Formula; Case; Method; Remark; Result
W(110)/a-SiO2/W(110) (+1.8 O/nm²); "W atom (bonded to 3 O at 2.17 to 2.25 Å and 8 W at 2.71 to 3.22 Å; in the electrode's outer plane) in a stack"; r2SCAN ΔSCF; "atoms' shifts narrowly missed their lab check; one small model of the interface; the stack has a lower, rebuilt form"; "core-level W 4f7/2 binding energy (from the Fermi level, calibrated to one measured line) 31.71 eV; core-level W 4f binding-energy shift (relative to the mean line inside the electrode) 0.60 eV"
clean W(110) surface; "surface W atom (bonded to H and 10 W, and to Si of the adsorbate; level with the adsorbate-free surface's top heavy atom) beside reacted SiHCl3 (split into Cl2HSi (on W) and Cl (on W)), coverage 0.88 per nm²"; RPBE ΔSCF on r2SCAN+rVV10 geometries; "its lab check passed, but had no case like this; other products may be lower"; "core-level W 4f7/2 binding energy (from the Fermi level, calibrated to one measured line) 31.03 eV; core-level W 4f7/2 binding-energy shift (relative to the substrate's own line) -0.37 eV"
W(110)/m-HfO2(010)/W(110) (+5.6 O/nm²); "W atom (bonded to 3 O at 2.11 to 2.46 Å and 7 W at 2.65 to 3.23 Å; in the electrode's outer plane) in a stack"; PBEsol ΔSCF on r2SCAN geometries; "atoms' shifts narrowly missed their lab check; one small model of the interface"; "core-level W 4f7/2 binding energy (from the Fermi level, calibrated to one measured line) 31.70 eV; core-level W 4f binding-energy shift (relative to the mean line inside the electrode) 0.56 eV; initial-state part of the W 4f shift (relative to the mean line inside the electrode) 0.77 eV; final-state (screening) part of the W 4f shift (relative to the mean line inside the electrode) -0.21 eV"
metal–insulator–metal stack of o-Hf0.5Zr0.5O2 with W(001) as both electrodes; "W atom (bonded to 14 W at 2.70 to 3.25 Å; 3.1 Å into the electrode from the electrode's outer plane that the polarization points away from) in a stack"; PBEsol ΔSCF on r2SCAN geometries; "atoms' shifts narrowly missed their lab check; one small model of the interface"; "core-level W 4f7/2 binding energy (from the Fermi level, calibrated to one measured line) 31.05 eV; core-level W 4f binding-energy shift (relative to the mean line inside the electrode) 0.01 eV; initial-state part of the W 4f shift (relative to the mean line inside the electrode) 0.01 eV; final-state (screening) part of the W 4f shift (relative to the mean line inside the electrode) 0.00 eV"
bare C54-TiSi2(001); W atom (bonded to 6 C, and to Si of the surface) of intact adsorbed W(CO)6, coverage 0.64 per nm²; RPBE ΔSCF on r2SCAN+rVV10 geometries; "its lab check passed, but had no case like this; the thin slab distorts; the surface is metastable, as it has a lower form; its calibration, in a metal, may not carry over; at best metastable, as a reacted form is lower; less sure for a transition metal in a compound"; core-level W 4f7/2 binding energy (from the Fermi level, calibrated to one measured line) 31.27 eV
clean monoclinic WO3(001) surface; "surface W atom (bonded to 6 O; 1.7 Å below the surface's top heavy atom; one of 4 alike)"; PBEsol ΔSCF on r2SCAN+rVV10 geometries; "its lab check passed, but had no case like this; its calibration, in a metal, may not carry over; less sure, as electrons probably drifted into a level that the hole pulls down; functionals disagree widely; less sure for a transition metal in a compound"; core-level W 4f7/2 binding energy (from the vacuum level, calibrated to one measured line) 41.20 eV
clean Ru(0001) surface; "W atom (in C4O4W; bonded to 4 C, and to 4 Ru of the surface) of the adsorbed product of the step W(CO)5* → W(CO)4* + CO* (earlier: W(CO)6 dissociates at its bond to CO), coverage 0.99 per nm²"; PBEsol ΔSCF on r2SCAN+rVV10 geometries; "its lab check passed, but had no case like this; its calibration, in a metal, may not carry over; the product may have lower forms; less sure for a transition metal in a compound"; core-level W 4f7/2 binding energy (from the Fermi level, calibrated to one measured line) 30.92 eV
W(110)/a-Al2O3/W(110) (+6.2 O/nm²); mean line of the regular W atoms inside the electrode in a stack; r2SCAN ΔSCF; "one small model of the interface; the stack has a lower, rebuilt form"; core-level W 4f7/2 binding energy (from the Fermi level, calibrated to one measured line) 31.12 eV
(101) surface of α-cristobalite SiO2 with a single-silanol density of 4.9 nm⁻²; "W atom (in Cl4W; bonded to 4 Cl, and to O of the surface) of the adsorbed product of the step O-H* + WCl5 → O-WCl4* + HCl, coverage 0.61 per nm²"; HSE06 ΔSCF on r2SCAN+rVV10 geometries; "its lab check passed, but had no case like this; its calibration, in a metal, may not carry over; the product may have lower forms; about the mean of a spin-split line; functionals disagree widely; less sure for a transition metal in a compound"; core-level W 4f7/2 binding energy (from the vacuum level of the adsorbate-free surface, calibrated to one measured line) 42.12 eV
bare Mo(110); "W atom (in C4O4W; bonded to 4 C and O, and to 2 Mo of the surface) of the adsorbed product of the step W(CO)5* → W(CO)4* + CO* (earlier: W(CO)6 dissociates at its bond to CO), coverage 0.89 per nm²"; r2SCAN ΔSCF on r2SCAN+rVV10 geometries; "its lab check passed, but had no case like this; its calibration, in a metal, may not carry over; the product may have lower forms; less sure for a transition metal in a compound"; core-level W 4f7/2 binding energy (from the Fermi level, calibrated to one measured line) 31.67 eV
clean Cu(111) surface; W atom (bonded to 6 C) of intact adsorbed W(CO)6, coverage 1.14 per nm²; PBEsol ΔSCF on r2SCAN+rVV10 geometries; "its lab check passed, but had no case like this; its calibration, in a metal, may not carry over; at best metastable, as a reacted form is lower; less sure for a transition metal in a compound"; core-level W 4f7/2 binding energy (from the Fermi level, calibrated to one measured line) 31.87 eV
bare tetragonal W2N(001), of the β-Mo2N type; "surface W atom (bonded to 3 N; 0.3 Å below the surface's top heavy atom; one of 8 alike)"; r2SCAN ΔSCF on r2SCAN+rVV10 geometries; "its lab check passed, but had no case like this; the surface is metastable, as it has a lower form; its calibration, in a metal, may not carry over"; core-level W 4f7/2 binding energy (from the Fermi level, calibrated to one measured line) 31.97 eV
pristine NiAl(110); "W atom (in F5W; bonded to 5 F, and to Ni of the surface) of reacted WF6 (split into F5W (on Al and Ni) and F (on Al)), coverage 1.08 per nm²"; PBEsol ΔSCF on r2SCAN+rVV10 geometries; "its lab check passed, but had no case like this; its calibration, in a metal, may not carry over; other products may be lower; less sure for a transition metal in a compound"; core-level W 4f7/2 binding energy (from the Fermi level, calibrated to one measured line) 33.44 eV
clean NiSi(010) slab (Miller indices referred to the Pnma cell with b shortest); W atom (bonded to 6 F, and to Si of the surface) of intact adsorbed WF6, coverage 0.89 per nm²; PBEsol ΔSCF on r2SCAN+rVV10 geometries; "its lab check passed, but had no case like this; the thin slab distorts; the surface is metastable, as it has a lower form; partly dissociated, with a bond stretched by over 18%; its calibration, in a metal, may not carry over; at best metastable, as a reacted form is lower; less sure for a transition metal in a compound"; core-level W 4f7/2 binding energy (from the Fermi level, calibrated to one measured line) 33.82 eV
gaseous tetrafluorooxotungsten (WOF4); W atom (bonded to O and 4 F), isolated molecule; RPBE ΔSCF on r2SCAN+rVV10 geometries; "its lab check passed, but lacked some of these elements; its calibration, in a metal, may not carry over; functionals disagree widely; less sure for a transition metal in a compound"; core-level W 4f7/2 binding energy (from the vacuum level, calibrated to one measured line) 44.10 eV